At the LDA level, NbTaC in No. 164 (-0.75% (11-20) biaxial strain) shows a strain-induced change in total energy of 2.229 meV/atom and a mean in-plane normal stress in the tension-positive convention of -3.990 GPa. According to GGA-PBE, SrI2 in Pnma (-1.5% uniaxial strain along [100]) has a computed smallest direct gap of 3.838 eV. According to r²SCAN, GeSc2Se2Te2 in No. 119 has an E_f of -1.09 eV/atom. At the GGA-PBEsol level, SnSi3 in No. 42 (+3% [001] uniaxial strain) shows a volume of 24.8 Å^3/atom.